CH4 on Cl-terminated Si(111), all top-layer Si dangling bonds capped by Cl, coverage 0.87 per nm², intact / rev-vdW-DF2//r2SCAN+rVV10 (remark: not checked against measurements) / adsorption energy (negative if bound): -0.10 eV
perovskite-structured GdAlO3, stress-free, space group Pnma, pseudocubic axes a ≤ b ≤ c / r2SCAN+rVV10 (remark: not checked against measurements) / mean bond angle at the anions that join octahedra: 155.4 degrees / largest deviation of a cell angle from 90°: 0.8 degrees
CaBe2Ge2-type Pt2LaGe2, r2SCAN structure / r2SCAN + Boltzmann transport with a constant mean free path (remark: not checked against measurements) / transverse orbital magnetoresistance Δρ/ρ (averaged over three axes, with field times mean free path at 100 T nm): 2.1 % / transverse orbital magnetoresistance Δρ/ρ (averaged over three axes, with field times mean free path at 1000 T nm): 55 % / longitudinal orbital magnetoresistance Δρ/ρ (averaged over three axes, with field times mean free path at 100 T nm): 0.61 % / longitudinal orbital magnetoresistance Δρ/ρ (averaged over three axes, with field times mean free path at 1000 T nm): 12 %
GaP [F-43m], Sb on P's site at the antiphase boundary on (110), after sliding sideways from the ideal structure, charge 0, relative to its site in the bulk / HSE06 on r2SCAN geometries (VASP) (remark: not checked against measurements; the reference site may not be converged) / site energy (1.0 Å from the fault's middle, beside 1 P and 3 Ga): -0.187 eV / site energy (2.9 Å from the fault's middle, beside 4 Ga): 0.097 eV
4H-silicon carbide, nearest-neighbor B_Si–V_C pair, on the hexagonal site of C and the quasi-cubic site of Si, net spin 0 μB at charge +1 and 1 μB at charge 0, in a metastable form at charge +1 / HSE06 (remark: such values missed their lab check) / emission width at 0 K (electron capture at charge +1): 0.34 eV / emission width at 0 K (hole capture at charge 0): 0.39 eV
C6H6 on Mo(110) / rev-vdW-DF2 (remark: this method missed its lab check) / adsorption energy (negative if bound): -2.52 eV / formation energy (against CH4(g) and H2(g)): 3.85 eV
amorphous Si3N4 slab terminated by NH2 (4.3 nm⁻²) and NH (4.3 nm⁻²), O atom (bonded to O, and to Si of the surface) of intact adsorbed O3, coverage 0.86 per nm² / r2SCAN ΔSCF on r2SCAN+rVV10 geometries (remark: not checked against measurements; one small patch, and a learned potential made the glass; the surface is metastable, as it has a lower form; at best metastable, as a reacted form is lower) / initial-state part of the O 1s shift (relative to O bonded to O in gaseous O3): -3.00 eV
amorphous In-Ga-Zn oxide (In:Ga:Zn = 2:1:2), Zn atom (bonded to 4 O at 1.88 to 2.12 Å), defect-free, quenched sample 2 / r2SCAN with semicore states (remark: such values missed their lab check; a learned potential made the glass) / quadrupole coupling C_Q of ⁶⁷Zn: 32.0 MHz
[Ag(S2O3)2]³⁻(aq), linear, singlet, ligand bound by 2 S; ligand, in any protonation state: thiosulfate / B3LYP-D4/C-PCM with 12 explicit outer waters / mean bond length from Ag to the ligand's S: 2.401 Å / number of hydrogen bonds donated to the outer waters: 0.00 / number of hydrogen bonds accepted from the outer waters: 11
an isolated pair of neutral Ne and P atoms, lowest electronic state found, relative to the separate atoms / scalar-relativistic ωB97M-V (remark: not checked against measurements) / interaction energy (1.4 Å apart): 6.582 eV / interaction energy (1.5 Å apart): 4.880 eV / interaction energy (1.6 Å apart): 3.765 eV / interaction energy (1.8 Å apart): 2.525 eV / interaction energy (2 Å apart): 1.560 eV / interaction energy (2.2 Å apart): 0.835 eV
bare TiN(100) surface versus an amorphous SiO2 surface with 4.1 OH per nm², initial uptake of WF6 after the inhibitor acetylacetone (enol) (100 Pa; a full layer wherever it stays), precursor at 10 Pa / transition-state theory on rev-vdW-DF2//r2SCAN+rVV10 (no better than guessing on published processes) (remark: this method missed its lab check on sticking probabilities; first steps on ideal surfaces, not a film's selectivity; one patch of a glass that a learned potential made; the limits are for a further step that takes 1 s or no time; the slab has a lower form; this approach missed its lab check on selectivity; uptake on TiN(100) may be too high) / lower limit of log10 of the uptake rate on TiN(100) over that on SiO2 (550 °C): -9.1 / upper limit of log10 of the uptake rate on TiN(100) over that on SiO2 (550 °C): -7.7
amorphous In-Zn oxide (In:Zn = 1:2), In atom (neighbours O at 2.09, 2.09, 2.10 and 2.19 Å; nearest metal Zn at 2.99 Å; 2.03 Å from the defect) with the most spin in its sphere at an O vacancy (charge +1; the missing O was bonded to 2 In and 2 Zn; nearest metals In at 2.0 Å, Zn at 2.1 Å, In at 2.2 Å, Zn at 2.9 Å and Zn at 3.5 Å) / r²SCAN (remark: not checked against measurements; a learned potential made the glass; it may ionize in a larger cell; this method's Ga and In couplings were 30 to 70% too small in two measured radicals; the isotropic part lacks core polarization; this form is never the stable one in HSE06) / isotropic ¹¹⁵In hyperfine coupling: 1160 MHz / principal ¹¹⁵In hyperfine value (smallest in size): 1117 MHz / principal ¹¹⁵In hyperfine value (middle in size): 1120 MHz / principal ¹¹⁵In hyperfine value (largest in size): 1242 MHz
gaseous Sc(vinyl)Cl2, name: dichloro(vinyl)scandium / ωB97M-V//ωB97X-D3(BJ) / C 2p share of the orbital emptied by vertical ionization: 61 % / Sc 3d share of the orbital emptied by vertical ionization: 12 % / H 1s share of the orbital emptied by vertical ionization: 10 % / C 2s share of the orbital emptied by vertical ionization: 7 % / Cl 3p share of the orbital emptied by vertical ionization: 4 % / share of the orbital emptied by vertical ionization that lies outside the free atoms' occupied shells: 5 %
elementary step CH3NH2* → CH3NH* + H* at the Hf/N-terminated (100) surface of HfN / optB88-vdW//rev-vdW-DF2 (remark: the same calculation in rev-vdW-DF2 missed its lab check; the program warned about an electronic state; the barrier may be too low, as DFT didn't follow the whole path) / activation barrier from the adsorbed reactant: 1.11 eV / energy of the transition state relative to the gas-phase reactant: -0.17 eV
a-InGaO (In:Ga = 1:2), Ga atom (neighbours O at 1.85, 1.87 and 1.89 Å; nearest metal In at 2.91 Å; 1.8 Å from the defect) with the most spin in its sphere at an O vacancy (charge +1; the missing O was bonded to 1 In and 2 Ga; nearest metals Ga at 1.8 Å, Ga at 2.0 Å, In at 2.3 Å, In at 3.3 Å and Ga at 3.5 Å) / LAK on r2SCAN geometries (remark: not checked against measurements; a learned potential made the glass; it may ionize in a larger cell; the isotropic part lacks core polarization; this form is never the stable one in HSE06) / isotropic ⁶⁹Ga hyperfine coupling: 2603 MHz / principal ⁶⁹Ga hyperfine value (smallest in size): 2537 MHz / principal ⁶⁹Ga hyperfine value (middle in size): 2542 MHz / principal ⁶⁹Ga hyperfine value (largest in size): 2729 MHz
bimolecular gas-phase exchange RuF5 + BH3 → RuHF4 + BH2F / PW6B95-D3(BJ)//ωB97X-D3(BJ) (remark: not checked against measurements) / reaction enthalpy at 298 K: -239.3 kJ/mol
InGaZnO4 (amorphous, quench rate = 270 K/ps), O atom (bonded to 3 In and 1 Zn at 1.95 to 2.24 Å), defect-free, quenched sample 3 / LAK on r2SCAN geometries (remark: such values missed their lab check; a learned potential made the glass) / quadrupole coupling C_Q of ¹⁷O: 1.63 MHz
diamond-cubic germanium [Fd-3m], Zn_i center, neutral, 1e20 defects/cm³ / r2SCAN + T-matrix and Boltzmann transport (remark: this method missed its lab check; sensitive to a small gap between the defect's levels) / lattice thermal conductivity at 300 K (with only the defect's force-constant change, as if it had no mass): 40.5 W/(m K)
bare Co(0001) slab, reaction MoCl5 → MoCl4* + Cl* at a full inhibitor layer of 3-hexyne (bound by hexyne → C6H9* + ½ H2; 3.4 per nm²), 1.47 nm² cell / r2SCAN+rVV10 (remark: not checked against measurements; a product has no bond to the surface, and might desorb) / reaction energy (from the separated reactants to the adsorbed products): -1.97 eV
amorphous In-Ga-Zn-O (In:Ga:Zn = 1:2:1), O atom (bonded to 2 Ga and 1 Zn; 3.56 Å from the defect) at interstitial H (charge -1; as a hydroxyl; nearest metals Ga at 2.5 Å, Ga at 2.6 Å, Ga at 2.9 Å, Ga at 3.0 Å and Zn at 3.2 Å) / r²SCAN (remark: not checked against measurements; a learned potential made the glass; metals trap two of the electrons, and in HSE06 such forms are almost never as stable as charge +1; without the cell's charged background, about 0.2 eV higher per unit of positive charge; with the core hole its sign may differ) / initial-state O 1s binding-energy shift (relative to its element's mean in the defect-free film): 0.14 eV / initial-state O 1s binding-energy shift (relative to the same atom without the defect): 0.04 eV
removal of one fluorine atom from an isolated MoF5 molecule to leave MoF4 / r2SCAN-D4//ωB97X-D3(BJ) (remark: not checked against measurements) / bond dissociation energy at 0 K: 4.35 eV
aqueous cleavage of the Si-O bond of SiH-O at a corner of the cage Si4O6, whose other corners bear H (a cluster model of hydrogen silsesquioxane) by HF with H3O⁺, 3 further explicit waters, etchant at 1 mol/L, its parts already together, associative path / LC-ωPBE-D3(BJ)/SMD//B3LYP-D4 (remark: this method missed its lab check; the change with temperature is unreliable) / log10 of the Eyring rate per bond in s⁻¹ (80 °C, 1 mol/L of preassociated etchant): 4.4
zero-bias junction of w-Ga0.67Sc0.33N(0001) with Nb-terminated NbN(111) on both sides, 8 cation planes thick, ordered alloy with zigzag chains of the rarer cation, rock-salt NbN strained to fit the film, abrupt single-domain model / PBEsol with a finer k-mesh on r2SCAN+rVV10 geometries (remark: the same calculation in r2SCAN+rVV10 missed its lab check; the electrode is strained by up to 6.2%; includes any change in the interface's bonding) / change in the electron barrier on polarization switching (pointing away from the electrode minus toward it): 0.17 eV
SiCl3N(CH3)2 on Si-terminated hexagonal MoSi2(10-11) / rev-vdW-DF2 / C-N bond length within the adsorbate: 1.47 Å / N-Si bond length within the adsorbate: 1.71 Å / longest Si-Cl bond length within the adsorbate: 2.06 Å
one H trapped in an O vacancy in amorphous In2O3, mean over sites, Fermi level at the conduction band minimum, against ½O2 and ½H2 / r²SCAN (remark: a learned potential made the glass; not checked against measurements) / formation energy (charge +1): 2.49 eV
amorphous In-Ga-Zn-O (In:Ga:Zn = 4:2:3), In atom (bonded to 5 O; 2.69 Å from the defect) at interstitial H (charge -1; as a hydroxyl; nearest metals Zn at 2.3 Å, Zn at 2.3 Å, Zn at 2.5 Å, In at 2.7 Å and In at 3.1 Å) / r²SCAN (remark: such values missed their lab check, which had only other elements; a learned potential made the glass; it may ionize in a larger cell; metals trap two of the electrons, and in HSE06 such forms are almost never as stable as charge +1) / quadrupole coupling C_Q of ¹¹⁵In: 200 MHz / field-gradient asymmetry η: 0.59
bare α-Al2O3(0001), ordered monolayer of the thiol C11H24S (R-SH → RS* + H*, R = undecyl, H* on a surface anion), 2.56 molecules per nm², 1 per cell / rev-vdW-DF2 / number of gauche bonds in the tails: 1 per cell / mean number of bonds to the surface: 1 per molecule / bond length from the molecule's S to the surface's Al: 2.22 Å
a-InGaO (In:Ga = 2:1), In atom (bonded to 6 O; 2.69 Å from the defect) at interstitial H (charge +1; as a hydroxyl; nearest metals Ga at 2.5 Å, Ga at 2.6 Å, In at 2.7 Å, In at 2.8 Å and In at 2.9 Å) / HSE06 on r2SCAN geometries (remark: such values missed their lab check, which had only other elements; a learned potential made the glass) / quadrupole coupling C_Q of ¹¹⁵In: 281 MHz
RuAl/HfO2/RuAl capacitor (polar Pca2_1 (001) film, (110) electrodes, short-circuited), 8 cation planes thick, CsCl-type RuAl strained to fit the film, abrupt single-domain model, polarization counted from cubic fluorite / r2SCAN+rVV10 (remark: not checked against measurements) / out-of-plane zero-field polarization of the structure in the film's middle (counted from cubic fluorite): 60.0 μC/cm² / electric displacement field in the film's middle: 61.2 μC/cm² / out-of-plane strain in the film's middle (relative to the bulk at the same in-plane lattice): -0.3 % / mean out-of-plane polar cation-anion offset in the bulk: 0.29 Å
K atom adsorbed on the surface of a freestanding 1T-PtS2 monolayer / HSE06 (remark: a hybrid suits the metal reservoir poorly; not checked against measurements) / formation energy when neutral (from bcc K): -1.19 eV
the gas-phase dissociative electron attachment e⁻ + SiH3(CH2Ph) → SiH3 + CH2Ph⁻ / r2SCAN-D4//ωB97X-D3(BJ) (remark: not checked against measurements) / thermochemical threshold energy at 0 K: 2.06 eV
chain-C6 adsorbed on Rh(211), chain-C6: a chain of bare carbon atoms / RPBE//rev-vdW-DF2 (remark: the same calculation in rev-vdW-DF2 missed its lab check) / formation energy (against CH4(g) and H2(g)): 11.02 eV